We ran r2SCAN+rVV10 on a short-circuited WSi2(001)/Hf0.5Zr0.5O2(001)/WSi2(001) capacitor with a ferroelectric Pca2_1 film and Si-terminated electrodes (8 cation planes thick, ordered alloy, tetragonal WSi2 strained to fit the film, abrupt single-domain model, polarization counted from cubic fluorite, polarized from bottom to top, with one O moved from the film's outermost layer into the electrode at the bottom interface, one per 53 Å², neutral cell, planes counted from the interface that the polarization points away from) (remark: not checked against measurements) and found that its DOS at the Fermi level in cation layer 7 is 0.0067 per eV per cation and its DOS at the Fermi level in cation layer 8 is 0.080 per eV per cation.
We ran r2SCAN meta-GGA on an O atom (bonded to 2 In and 1 Ga at 2.01 to 2.11 Å) in amorphous indium-gallium oxide (1:2 In:Ga) (sample 1, generated by quenching, no defect introduced) (remark: such values missed their lab check; a learned potential made the glass) and found that its nuclear quadrupole coupling constant C_Q of ¹⁷O is 5.15 MHz and its quadrupolar asymmetry is 0.13.
We ran PBEsol ΔSCF on r2SCAN+rVV10 geometries on a Hf atom (in Br2Hf; bonded to 2 Br, and to 2 O of the surface) of the adsorbed product of the step O-H* + O-HfBr3* → (O)2HfBr2* + HBr (earlier: HfBr4 binds at O-H and loses Br as HBr) on amorphous SiO2 with 4.1 OH per nm² (coverage 0.69 per nm²) (remark: not checked against measurements; one small patch, and a learned potential made the glass; the surface is metastable, as it has a lower form; the product may have lower forms; less sure for a transition metal in a compound) and found that its ΔE_B(Hf 4f7/2) relative to Hf bound to 4 Br in HfBr4(g) is -0.72 eV.
We ran r2SCAN meta-GGA on AlN (space group P63mc) (wurtzite structure, in shear on (0001) along [1-100], other stresses relaxed) and found that its relative change in shear-plane spacing at 21% shear strain is 1.6 %, its relative change in shear-plane spacing at 24.5% shear strain is 1.9 %, its relative change in shear-plane spacing at 28% shear strain is 2.1 %, its relative change in shear-plane spacing at 31.5% shear strain is 2.2 % and its relative change in shear-plane spacing at 35% shear strain is 2.3 %.
When NH2 adsorbed at the a-Al2O3 surface with an F density of 7.2 per nm² (adsorbed as the whole molecule, 0.90 per square nanometre) is calculated with ωB97M-V//r2SCAN+rVV10 (remark: not checked against measurements; one small patch, and a learned potential made the glass; the surface is metastable, as it has a lower form), the adsorption energy E_ads (negative = exothermic) is -1.42 eV.
When the reaction H2O(g) → O(surface) + H2(g) on (2×1)-reconstructed Si0.5Ge0.5(100) surface with every dimer atom capped by a single Cl, after adsorbing 1.6 × 10¹⁴ O atoms/cm² (cell area 1.23 nm²) is calculated with r2SCAN+rVV10 (remark: this method missed its lab check on metals; a rebuilt layer, which a real surface needn't reach; one random arrangement of the alloy), the mean energy of reaction for building up this coverage from zero is -1.26 eV.
When the gas-phase dissociation Sc(OMe) → Sc + OCH3 is calculated with CCSD(T)//ωB97X-D3(BJ) (remark: not checked against measurements; spin-contaminated), the bond strength (BDE, 0 K) is 4.76 eV.
We ran RPBE-D3//r2SCAN+rVV10 on GaMe3 adsorbed on bare monoclinic ZrO2(-111) (adsorbed as the whole molecule, 0.75 per square nanometre) (remark: not checked against measurements) and found that its adsorption energy E_ads (negative = exothermic) is -1.09 eV.